Computed values

With SevenNet-0 (machine-learned potential), we obtain for NiCu (space group P-6m2, hexagonal) a formation energy of 0.02 eV/atom.